Calculated properties

ωB97M-V//PBE0-D3(BJ) run on gas-phase reaction Rh(acnac)3 + H2 → RhH(acnac)2 + Hacnac, acnac: 4-methylamino-3-penten-2-onato (remark: not checked against measurements) finished: reaction Gibbs free energy at 500 K and 1 bar = 10 kJ mol⁻¹, reaction Gibbs free energy at 700 K and 1 bar = -10 kJ mol⁻¹